First-principles data

Within PBE+D3(BJ), a two-dimensional structure of Hf2ZrTiN4Br4 in Fmm2, No. 42 (1 layer) is found to have a direction-averaged hole mass mh (harmonic mean) of 0.371 m0.
4H-PbI2 in P63mc was studied in PBE+D3(BJ), where its direction-averaged hole mass mh (harmonic mean) equals 0.722 m0.
Within GLLB-SC, SnGeSiN4 in P21/m, No. 11 is found to have a direction-averaged hole mass mh (harmonic mean) of 1.891 m0.
Within PBEsol+D3, GaAl3PSb3 in Pm, No. 6 is found to have a direction-averaged hole mass mh (harmonic mean) of 0.196 m0.